Computed values

AuPd6Sb (P4/mmm) by DFT-r2SCAN → Vzz at the Au nucleus -0.77 ×10²¹ V/m², Au quadrupolar asymmetry parameter ηQ 0.00, magnitude of the Au quadrupole coupling constant 10.2 MHz, highest zero-field quadrupole resonance frequency of the Au nuclei 5.12 MHz
CrTiB4 (Immm) by r²SCAN+SOC → magnetocrystalline anisotropy constant 0.095 MJ/m³, magnetocrystalline anisotropy energy 0.029 meV per magnetic atom, anisotropy field 0.55 T, hardness parameter κ 0.79, theoretical maximum energy product 38 kJ/m³
TiCsPo2 (C2/c) by r²SCAN+rVV10 shifted to the HSE06 gap → α_direct at λ = 589 nm 6.8 per μm
MgGeO3 (Pbca), Sb substituting for Ge (Sb_Ge), Wyckoff 8c, x = 0.04, y = 0.73, z = 0.65, in the chemical potential limit that most favors the defect by r²SCAN with HSE06 band edges → defect formation energy at mid-gap 1.27 eV
Zn9Ir4Y11 (Cmmm), 193Ir nuclear gamma resonance (NGR) spectrum by DFT-r2SCAN → Ir quadrupole splitting 3.16 mm/s, Vzz at the Ir nucleus 19.3 ×10²¹ V/m², Ir quadrupolar asymmetry parameter ηQ 0.62
VLiK2O4 (C2/m), calculated at 300 K by DFT-r2SCAN → phonon thermal conductivity in the a direction inside one 100 nm grain 1.4 W m-1 K-1, c-axis lattice thermal conductivity of a single 100 nm grain 1.1 W m-1 K-1
thiospinel V2CuS4, V 2p core electrons, reference: vanadium, in space group 229 by DFT-r2SCAN → core-electron binding energy (CEBE) measured from the Fermi level 511.84 eV, BE shift due to core-hole screening -1.06 eV
GaCo6V (P4/mmm) by r²SCAN+SOC → magnetocrystalline anisotropy constant 0.66 MJ/m³, magnetocrystalline anisotropy energy 0.053 meV per magnetic atom, anisotropy field 1.9 T, hardness parameter κ 1.04, theoretical maximum energy product 153 kJ/m³
PtO (P42/mmc), electrons by HSE06+SOC → Seebeck coefficient S at T = 900 K and doping concentration 1e+18 cm⁻³ -456 μV K⁻¹, Seebeck coefficient S at T = 900 K and doping concentration 1e+19 cm⁻³ -569 μV K⁻¹, Seebeck coefficient S at T = 900 K and doping concentration 1e+20 cm⁻³ -376 μV K⁻¹, Seebeck coefficient S at T = 900 K and doping concentration 1e+21 cm⁻³ -186 μV K⁻¹
Fe2CaCsCl8 (C2/m) by DFT-r2SCAN → magnon band width 2.8 meV
AuNi6Fe (P4/mmm) by r²SCAN+SOC → orbital contribution to the Fe magnetic moment with spins oriented along the c axis 0.051 Bohr magnetons, iron orbital moment m_orb for S ∥ a 0.050 Bohr magnetons
TiHfBa2O6 (P4mm), La substituting for Ba (La_Ba), in the growth regime where the defect forms most readily by r²SCAN with HSE06 band edges (remark: further charges may be stable) → defect formation energy ΔHD,q (q = +1, EF = EV) -2.87 eV